1T-rhodium ditelluride (space group P3̄m1)
functional: optB86b-vdW
net magnetic moment μ: 0.00 μ_B/atom

RbCuSb₂Se₃S (space group Cmcm)
functional: r2SCAN+rVV10
net magnetic moment μ: 0.00 μ_B/atom

CsTlAl₂O₄ (space group Pmc2₁)
functional: r²SCAN
net magnetic moment μ: 0.00 μ_B/atom

Li₅Cr₈Mo₃O₁₉ (space group P1)
functional: r2SCAN+U
remark: the magnetic order is undecided
net magnetic moment μ: 0.26 μ_B/atom

NaMgF₃ (sodium magnesium trifluoride) (space group P2₁3)
functional: r²SCAN
net magnetic moment μ: 0.00 μ_B/atom

CaMn₂C₂ (space group I4/mmm)
functional: r²SCAN
net magnetic moment μ: 0.00 μ_B/atom

CuSiB6 (space group C2/m)
functional: r2SCAN+rVV10
net magnetic moment μ: 0.00 μ_B/atom

K₂CaFeO₄ (space group I4̄)
functional: r2SCAN+rVV10
net magnetic moment μ: 0.00 μ_B/atom